Computed values

SrAg7Al5 (Imm2) by DFT-r2SCAN (remark: metallic, and in good metals electrons carry most of the heat) => bulk over shear modulus 2.57, longitudinal sound speed 4.39 km/s, transverse sound speed 2.22 km/s, mean sound speed 2.49 km/s, Debye temperature 283 K, minimum lattice thermal conductivity 0.71 W/(m K)